AgCd2AlTe4 (I-42m) | HSE06+D3 | calculated least direct gap 1.97 eV | calculated band gap with spin-orbit coupling 1.73 eV | density 5.77 g/cm³ | energy above competing phases 2 meV/atom
In2TeS5 (P1) | DFT-HSE06 | calculated least direct gap 2.72 eV
Pb2Bi2Po5 (P-3m1) | DFT-HSE06 | calculated least direct gap 0.38 eV
Ce3Th4O14 (C2/m) | DFT-HSE06 | calculated least direct gap 3.59 eV | density 8.95 g/cm³ | energy above competing phases 10 meV/atom
Ba3Bi2RuO9 (P-1) | DFT-HSE06 | calculated least direct gap 1.32 eV
AgIn3P2Te2 (P-4m2) | DFT-HSE06 | calculated least direct gap 0.73 eV
InGaAl2O6 (C2/c) | DFT-HSE06 | calculated least direct gap 3.60 eV
Ba3Zn5In2O11 (F-43m) | DFT-HSE06 | calculated least direct gap 3.40 eV
Al2SnI8 (C2/m) | DFT-HSE06 | calculated least direct gap 3.45 eV
TlAs3O8 (P-3) | DFT-HSE06 | calculated least direct gap 4.94 eV | density 5.08 g/cm³ | energy above competing phases -2 meV/atom
BaZnSiO4 (P63) | DFT-r2SCAN | calculated least direct gap 4.33 eV
In3VO7 (Cmcm) | DFT-HSE06 | calculated least direct gap 2.80 eV